Calculated properties

CaSc4Ga5 [P4/mmm], (101) surface, 9.9 Å film; HSE06; computed electronic band gap 0.00 eV
Zr3SSe5 [#8]; HSE06+D3; unit-cell parameter a 6.502 Å; unit-cell parameter b 11.26 Å; length of lattice vector c 6.283 Å; density ρ 5.058 g/cc; mean NN distance 2.624 Å; mean bond length at the Zr site for 6-fold coordination 2.662 Å